crystal, space group, system, method, remark, result
hydroxylated (101) face of α-cristobalite SiO2 with 4.9 OH nm⁻² present as single silanols, -, "band of the symmetric N-C stretch of CH3 bonded to N (3 modes per cell) at the reacting site after the step Ge-O-H* + Hf(NMe2)4 → Ge-O-Hf(NMe2)3* + HNMe2 (earlier: GeCl4 binds at O-H and loses Cl as HCl, then H2O replaces the grafted group's Cl with OH, releasing HCl (three times)), 1.6 nm² surface cell", PBEsol, "not checked against measurements; the product may have lower forms; rough, from few k-points", IR intensity per cell summed over both in-plane directions 400 km/mol
monoclinic HfO2, P21/c, "La on Hf's site next to Zr on Hf's site, charge 0, spin 1/2, about C1 symmetry, nucleus: Hf with 7 O at 2.00 to 2.29 Å, 2.1 Å from the atom with the most spin", DD-PBE0 on HSE06 geometries, -, net spin within the atom's Voronoi cell -0.012 electrons